First-principles data

r2SCAN+rVV10 run on NiTe₂Y₆ [P6̄2m] finished: net spin moment = 0.00 μB/atom